First-principles data

a-SiO2 with an OH site density of 4.1 sites/nm², reaction O-[C5H13O2Si]* + Hf(MeCp)2Me(OMe) → O-Hf(MeCp)2(OMe)* + [C5H13O2Si]Me (Hf(MeCp)2Me(OMe) = methoxo(methyl)bis(methylcyclopentadienyl)hafnium) at a full inhibitor layer of trimethoxy(propyl)silane (bound by Si(nPr)(OMe)3 + H* → SiC5H13O2* + CH4O; 2.8 per nm²), 1.45 nm² slab cell, gas phase at 10 Pa by transition-state theory on ωB97M-V//r2SCAN+rVV10 (remark: not checked against measurements; from a constrained structure, not a true saddle; one patch of a glass that a learned potential made; the slab has a lower form; with estimated vibrations) -> Arrhenius activation energy for reaction from the adsorbed state (250 °C) 3.69 eV, log10 of the rate constant from the adsorbed state in s⁻¹ at 250 °C -24.4, log10 of the reaction probability at 250 °C -36.3